Calculated properties

compound	symmetry	system	theory	remark	result
beta-gallium sesquioxide	#12	carbon-carbon pair (C_O–C_O), charge -1, at a 3-fold site of O, Ci but nearly C2h symmetry, local vibrational mode: the only one, mainly a stretch of C-C	PBEsol at r2SCAN's lattice	its lab check passed, but had no case like this	wave number within the harmonic approximation 1123 cm^-1
decomposition of chemisorbed or physisorbed CoH(PF3)4 to surface-bound Co(PF3)4 and H on Al/Co-terminated CoAl(110)	-	-	RPBE//rev-vdW-DF2	-	E_a,app (from the gas-phase reactant) 1.09 eV
silicon adatom on silicon-precovered rhodium (111) (10.2 × 10¹⁴ preadsorbed atoms/cm²)	-	supercell area of 1.57 nm²	rev-vdW-DF2	this method missed its lab check on clean surfaces; the surface itself rearranges; an adsorbed state may be short-lived; the clean surface's cell may differ in width	change in E_ads with respect to the pristine surface (positive = less strongly bound) 0.78 eV
Ru (elemental ruthenium)	#194	unsupported (10-10) film with a thickness of 0.94 nm, made, 8 atomic layers thick, both Ru surface layers 0.78 Å above the subsurface layer as cut, current in the [1-210] direction at 300 K	r2SCAN meta-GGA	not checked against measurements; magnetic here, unlike the bulk, perhaps spuriously; functionals differ widely on its moments	conductance per unit width in the ballistic limit (Fermi energy shifted by -0.2 eV) 15.5 G₀/nm; conductance per unit width in the ballistic limit (Fermi energy shifted by -0.1 eV) 16.0 G₀/nm; conductance per unit width in the ballistic limit (Fermi energy shifted by +0.1 eV) 18.7 G₀/nm; conductance per unit width in the ballistic limit (Fermi energy shifted by +0.2 eV) 19.9 G₀/nm
a free-standing (001) film of 6 cation layers cut from monoclinic (P21/c) HfO2	-	with 2 HCl taken up on each face per 26 Å² cell	r2SCAN+rVV10	not checked against measurements	Δd_1,2/d_bulk (cation layers counted from the surface, average of both surfaces) 1.4 %; Δd_2,3/d_bulk (cation layers counted from the surface, average of both surfaces) 0.9 %; Δd_3,4/d_bulk (cation layers counted from the surface, average of both surfaces) 0.9 %
interstitial oxygen in low-density amorphous InGaZnO4 (5.24 g/cm³)	-	at a site where it rests at charge 0 as a peroxide ion, with O bonded to Zn at 1.96 Å, Zn at 2.10 Å, In at 2.23 Å, and O bonded to Zn at 2.01 Å, In at 2.32 Å	HSE06 hybrid DFT	a learned potential made the glass; not checked against measurements, and a related check on crystals missed; a single hole may be bound too weakly; one site in one model	(-/0) defect level below the bottom of the conduction band 0.61 eV; (2-/-) defect level below the bottom of the conduction band 1.30 eV; (-/0) defect level above the top of the valence band 2.05 eV; (2-/-) defect level above the top of the valence band 1.36 eV
electron-impact ion-pair formation from gas-phase InH(OH) giving In(OH)⁺ and H⁻	-	-	ωB97M-V//ωB97X-D3(BJ)	not checked against measurements	0 K thermochemical limit for the reaction 9.24 eV
free-standing (100) slab of antipolar orthorhombic (Pbca) ZrO2 with 6 cation layers	-	indexed to lattice parameters 10.1, 5.3 and 5.1 Å, peroxo groups on both faces, from 1 added O per 27 Å² cell on each	one-shot HSE06 on r2SCAN+rVV10 orbitals and geometries	not checked against measurements; the k-mesh can miss a band edge	ionization energy averaged over both surfaces 8.05 eV; electron affinity averaged over both surfaces 2.96 eV; theoretical E_g (counting any surface states) 5.09 eV
the reaction SiCl2SiCl3* → SiCl3* + SiCl2* on Si-terminated TiSi(210) (axes b < c < a)	-	-	optB88-vdW//rev-vdW-DF2	the same calculation in rev-vdW-DF2 missed its lab check; an earlier saddle may be higher	forward activation barrier from the adsorbed reactant 0.65 eV
CuAl	#12	0.2 at.% Cu-rich, unit cell with β = 125°	r2SCAN + dilute-defect thermodynamics	this method missed its lab check on diffusion in compounds	effective activation energy for Al vacancy-mediated diffusion along the a axis at 300 °C (formation + migration) 1.76 eV; effective activation energy for Cu vacancy-mediated diffusion along the a axis at 300 °C (formation + migration) 2.09 eV; effective diffusion activation energy E_a at 300 °C, Al self-interstitial mechanism, a direction, sum of formation and migration energies 2.39 eV; effective diffusion activation energy E_a at 300 °C, Cu self-interstitial mechanism, a direction, sum of formation and migration energies 1.89 eV
gas-phase negative-ion formation process TiF + e⁻ → F⁻ + Ti	-	-	r2SCAN-D4//ωB97X-D3(BJ)	not checked against measurements; a ground state's spin is unsure	0 K thermochemical limit for the reaction 3.28 eV
GaAs (gallium monoarsenide)	#216	interstitial Li atom at a coherent twin interface on the (111) plane, rotation twin, charge state +1, relative to its most stable bulk site on the lower-energy side of the polar boundary	HSE06 on r2SCAN geometries (VASP)	not checked against measurements; uncertain by about 0.005 eV from the potential step across the fault	site energy at 0.0 Å from the fault center with 3 As and 3 Ga neighbors -0.007 eV
Au (gold)	#225	unsupported (110) film with a thickness of 0.73 nm, made, 5-layer slab	r2SCAN meta-GGA	-	relaxed interlayer spacing d_1,2 (layers numbered from the top) 1.290 angstrom; relaxed interlayer spacing d_2,3 (layers numbered from the top) 1.534 angstrom; relaxed interlayer spacing d_3,4 (layers numbered from the top) 1.534 angstrom
methylated amorphous SiO2 (a model of SiOCH), with 2.8 Si-CH3 and 1.4 OH per nm²	-	reaction O-H* + PH3 → O-PH2* + H2, 1.45 nm² cell	rev-vdW-DF2//r2SCAN+rVV10	r2SCAN+rVV10 missed its lab check on barriers; one patch of a glass that a learned potential made; the slab may have a lower form	barrier height measured from the adsorbed state 2.92 eV; transition-state energy referenced to the reactants at infinite separation 2.51 eV
NiSi	Pnma	Mg migration by the interstitial mechanism, axes b < a < c	r2SCAN meta-GGA	-	net Bader charge of the Mg atom in the transition state 1.59 e; magnetic moment of Mg at the transition state 0.0 μB; V_rel (saddle point) 21.2 Å^3; minimum Mg-Ni distance at the transition state 2.29 angstrom; minimum Mg-Si distance at the transition state 2.41 angstrom
isolated neutral Te–Hg diatomic system	-	pair energy minus the sum of the isolated-atom energies, lowest state found	scalar-relativistic PBE0	not checked against measurements	potential energy of interaction with the atoms 0.9 Å apart 557.0 eV; potential energy of interaction with the atoms 1 Å apart 354.0 eV; potential energy of interaction with the atoms 1.1 Å apart 225.5 eV; potential energy of interaction with the atoms 1.2 Å apart 144.4 eV; potential energy of interaction with the atoms 1.3 Å apart 93.14 eV; potential energy of interaction with the atoms 1.4 Å apart 60.39 eV
gas-phase reaction Al(N(CH3)2)2(MeCp) → Al(cyclo[C(CH2)CHCHCHCH])(N(CH3)2) + HN(CH3)2	-	-	transition-state theory on ωB97M-V//PBE0-D3(BJ) with Lindemann falloff	this method missed its lab check on main-group rates; the saddle lies below the separated products	upper-limit log10 k (k in s⁻¹) at 300 °C with 100 Pa of N2 as bath gas -2.3
CH3* dissociation to CH2* + H* on the (110) face of the γ phase of TiAl, Al-terminated	-	-	RPBE//rev-vdW-DF2	not checked against measurements	energy of reaction with all species adsorbed separately -0.19 eV
gaseous TeMe(CF3)⁺	-	doublet, cation of: methyl(trifluoromethyl)tellurium	ωB97X-D3(BJ)	-	minimum Te–C distance between central atom and ligand 2.098 angstrom; maximum Te–C distance (central atom to ligand) 2.205 angstrom; ∠C–Te–C 93 deg
gas-phase DEA channel Al(O2CH)3 + e⁻ → Al(O2CH)2⁻ (rearranged) + O2CH	-	-	B2GP-PLYP-D3(BJ)//ωB97X-D3(BJ)	not checked against measurements	0 K thermochemical limit for the reaction 4.56 eV
W (110), bare	-	reaction Mo(CO)6 → Mo(CO)5* + CO* at a full inhibitor layer of iodoethane (bound by EtI → C2H4* + I* + ½ H2; 2.7 per nm²), A = 1.48 nm², P = 10 Pa	transition-state theory on optB88-vdW//r2SCAN+rVV10	not checked against measurements; from a constrained structure, not a true saddle; the inhibitors move aside, over an unknown barrier; the product can fall back, so it assumes a further step that takes 1 s; the top may be a constrained point on the way into the layer; with estimated vibrations	log10 of the net rate per site in s⁻¹ at 150 °C, ignoring competing reactions -4.5; log10 of the net rate per site in s⁻¹ at 250 °C, ignoring competing reactions -4.9; log10 of the net rate per site in s⁻¹ at 350 °C, ignoring competing reactions -6.6
dissociation of adsorbed SiCl3OH into adsorbed SiCl3 and OH on the Si-terminated Mo3Si(110) surface	-	-	harmonic transition-state theory on RPBE//rev-vdW-DF2	the barrier may be too low, as DFT didn't follow the whole path; DFT didn't follow the whole path	300 °C reverse rate constant per site at unit coverages, log10(k/s⁻¹) 1.8; reactive sticking coefficient at 300 °C (log10) -13.1
P at the Se site of monolayer SnSe in its puckered, phosphorene-type phase (free-standing)	-	-	dielectric-dependent range-separated hybrid r2SCAN	depends on the cell's size; such values missed their lab check	(0/+) defect level above the top of the valence band 0.50 eV; (0/+) defect level below the bottom of the conduction band 1.69 eV; absolute (+1/0) transition level (vacuum level = 0) -4.58 eV
the gas-phase reaction SeH(NHtBu) → Se + tBuNH2	-	-	transition-state theory on r2SCAN-D4//PBE0-D3(BJ)	not checked against measurements; the products need a change of spin	log10 of the HPL rate constant k∞ in s⁻¹ at 200 °C -1.5; log10 of the HPL rate constant k∞ in s⁻¹ at 300 °C 1.1; log10 of the HPL rate constant k∞ in s⁻¹ at 400 °C 2.9
Hf3Ir5B2	P4/mbm	r2SCAN structure	r2SCAN meta-GGA	-	v_F (Fermi-surface average) 7.93 ×10⁵ m/s
gaseous TaOCl2⁻	-	singlet, anion of: dichlorooxotantalum	r2SCAN-D4//ωB97X-D3(BJ)	-	E_el(S = 1) − E_el(S = 0) 0.14 eV
GaN (gallium mononitride)	#216	shear displacement of 1/2[1-10] across the (110) slip plane	PBEsol on r2SCAN geometries	not checked against measurements	unstable stacking energy, atoms relaxed only perpendicular to the fault plane 2946 mJ/m²
polar orthorhombic (Pca21) HfO2 with Cr on 18.8% of the cation sites and compensating vacancies on 4.69% of the O sites	-	stress-free, one quasi-random Hf26Cr6O61 cell, single domain, axis 1 the long one and 3 along the polarization as counted from fluorite	DFT (PBEsol)	not checked against measurements	C44 77 GPa; C55 49 GPa; C66 86 GPa
the product complex of the gas-phase ligand exchange NbBr5 + Al(C2H5)3 → Nb(C2H5)Br4 + Al(C2H5)2Br	-	singlet	ωB97M-V//ωB97X-D3(BJ)	not checked against measurements	relative enthalpy at 298 K (vs. separated reactants) -143.4 kJ mol⁻¹
the aqueous equilibrium [Au(H2O)2]⁺ + C2H3N3 ⇌ [Au(C2H3N3)(H2O)]⁺ + H2O	-	ligand, in any protonation state: 1,2,4-triazole	ωB97M-V/SMD//B3LYP-D4 with no outer waters	this method missed its lab check; the method's mean absolute error on like measurements is 8.1 log units	common logarithm of the equilibrium binding constant at 25 °C 10.2; standard Gibbs free energy of reaction at 25 °C -58.3 kJ mol⁻¹
non-crystalline In–Ga–Zn oxide with [In]:[Ga]:[Zn] = 2:2:1	-	Zn atom (bonded to 4 O; to 5 O without the defect; 2.41 Å from the defect) at interstitial H (charge -1; as a hydroxyl; nearest metals Zn at 2.3 Å, Zn at 2.4 Å, Ga at 2.7 Å, Zn at 2.7 Å and Ga at 2.7 Å)	r2SCAN meta-GGA	not checked against measurements; a learned potential made the glass; the structure isn't a minimum in HSE06; metals trap two of the electrons, and in HSE06 such forms are almost never as stable as charge +1; without the cell's charged background, about 0.2 eV higher per unit of positive charge; with the core hole its sign may differ	Zn 1s binding energy shift without final-state effects, relative to the Zn average in the defect-free film -0.20 eV; Zn 1s binding energy shift without final-state effects, relative to the same atom in the absence of the defect -0.31 eV
Mo(111) with adsorbed SiH3Br	-	-	rev-vdW-DF2	this method missed its lab check on binding energies	harmonic ΔG_ads at 200 °C, 10 Pa -0.94 eV; harmonic ΔG_ads at 300 °C, 10 Pa -0.70 eV; harmonic ΔG_ads at 400 °C, 10 Pa -0.47 eV